First-principles data

Task: estimate the hybrid DFT (HSE06) result for Tl6WO12 [R-3].
Answer: calculated band gap 1.36 eV